Computed values

the reaction RhCl(PF3)2* → Rh(PF3)2* + Cl* on Rh(111) precovered with 6.4 Cl per nm², 1.57 nm² cell by RPBE//rev-vdW-DF2 (remark: the reactant is unbound in this method, so this means little) → intrinsic activation energy of the surface step, from the adsorbed reactant 0.43 eV
the reaction CHOH* → HCO* + H* on Cu(111) by r2SCAN+rVV10//rev-vdW-DF2 (remark: the same calculation in rev-vdW-DF2 missed its lab check) → intrinsic activation energy of the surface step, from the adsorbed reactant 0.70 eV
SiH2* → SiH* + H* on Mo(321) by RPBE//rev-vdW-DF2 (remark: the saddle is mainly another motion than the bond's breaking) → intrinsic activation energy of the surface step, from the adsorbed reactant 0.23 eV
H2(ads) → 2 H(ads) on Ir(111) covered with 2.9 CH2CHCH2 nm⁻², 1.03 nm² of surface per periodic cell by rev-vdW-DF2 (remark: this method missed its lab check on clean surfaces' barriers; the saddle is mainly another motion than the bond's breaking) → intrinsic activation energy of the surface step, from the adsorbed reactant 0.14 eV, reverse E_a relative to isolated adsorbed products 1.09 eV, TS energy vs. gas-phase reactant 0.05 eV
the reaction SiSiSi* → Si2* + Si* on Ru(0001) by optB88-vdW//rev-vdW-DF2 (remark: the same calculation in rev-vdW-DF2 missed its lab check; an adsorbate's atoms are at most weakly bonded to each other) → intrinsic activation energy of the surface step, from the adsorbed reactant 0.17 eV
SiH3Br(ads) → SiH2Br(ads) + H(ads) on TiSi(210) (Si termination, b < c < a setting) by r2SCAN+rVV10//rev-vdW-DF2 (remark: the same calculation in rev-vdW-DF2 missed its lab check; it probably has a faster way to split) → intrinsic activation energy of the surface step, from the adsorbed reactant 0.23 eV, TS energy vs. gas-phase reactant -1.41 eV
elementary step SiHBr3* + * → SiBr3* + H* on tetragonal MoSi2(112) with Si termination by r2SCAN+rVV10//rev-vdW-DF2 (remark: the same calculation in rev-vdW-DF2 missed its lab check) → intrinsic activation energy of the surface step, from the adsorbed reactant 0.47 eV, TS energy vs. gas-phase reactant -0.05 eV
reaction Co(acac)3* → Co(acac)2* + acac* on Si-terminated CoSi2(111), acac: acetylacetonate by RPBE//rev-vdW-DF2 (remark: DFT didn't follow the whole path; the reactant is unbound in this method, so this means little) → intrinsic activation energy of the surface step, from the adsorbed reactant 0.05 eV
the reaction CH3N(CH2)CH2* → CH3N(CH)CH2* + H* on Al/Ir-terminated IrAl(110) by r2SCAN+rVV10//rev-vdW-DF2 (remark: the same calculation in rev-vdW-DF2 missed its lab check) → intrinsic activation energy of the surface step, from the adsorbed reactant 0.95 eV
the reaction CH3N(CH)CCH2* → CH3N(CH)CCH* + H* on Al/Co-terminated CoAl(110) by r2SCAN+rVV10//rev-vdW-DF2 (remark: the same calculation in rev-vdW-DF2 missed its lab check; the slab's lower magnetic state isn't used) → intrinsic activation energy of the surface step, from the adsorbed reactant 0.32 eV
TiHBr3* ⟶ TiBr3* + H* at the Al-terminated (110) facet of γ-phase TiAl by rev-vdW-DF2 (remark: this method missed its lab check) → intrinsic activation energy of the surface step, from the adsorbed reactant 0.45 eV
COH* -> OH* + C* at the Si-terminated tetragonal WSi2 (112) surface by optB88-vdW//rev-vdW-DF2 (remark: the same calculation in rev-vdW-DF2 missed its lab check; the surface itself rearranges) → intrinsic activation energy of the surface step, from the adsorbed reactant 0.90 eV
dissociation of adsorbed SiFN(CH3)2 into adsorbed SiN(CH3)2 and an adsorbed F atom on Si-terminated IrSi(011) (axes b < a < c) by RPBE//rev-vdW-DF2 → intrinsic activation energy of the surface step, from the adsorbed reactant 0.69 eV
the reaction RuF5* → RuF4* + F* on Al-terminated RuAl(100) by RPBE//rev-vdW-DF2 (remark: it probably has a faster way to split) → intrinsic activation energy of the surface step, from the adsorbed reactant 0.56 eV, TS energy vs. gas-phase reactant -7.21 eV
the reaction H2* → 2 H* on Si-terminated C54-TiSi2(111) precovered with 8.8 Si per nm², 1.36 nm² cell by r2SCAN+rVV10//rev-vdW-DF2 (remark: the same calculation in rev-vdW-DF2 missed its lab check on clean surfaces' barriers; DFT didn't follow the whole path) → intrinsic activation energy of the surface step, from the adsorbed reactant 0.83 eV, reverse E_a relative to isolated adsorbed products 1.41 eV, TS energy vs. gas-phase reactant 0.78 eV
*CH3CH2CH2CH2 → *CH3CH2CH2CH + *H on the Ni/Si-terminated NiSi(111) facet by r2SCAN+rVV10//rev-vdW-DF2 (remark: the same calculation in rev-vdW-DF2 missed its lab check; the barrier may be too low, as DFT didn't follow the whole path) → intrinsic activation energy of the surface step, from the adsorbed reactant 1.39 eV
elementary step *Al(N(CH3)2)3Cl → *Al(N(CH3)2)3 + *Cl over the Al-terminated Al3Ta (110) facet by optB88-vdW//rev-vdW-DF2 (remark: the same calculation in rev-vdW-DF2 missed its lab check) → intrinsic activation energy of the surface step, from the adsorbed reactant 0.74 eV
bond cleavage in MoNCl3* yielding MoNCl2* and Cl* on the Mo/N-terminated (001) facet of β-phase Mo2N by optB88-vdW//rev-vdW-DF2 (remark: the same calculation in rev-vdW-DF2 missed its lab check) → intrinsic activation energy of the surface step, from the adsorbed reactant 0.18 eV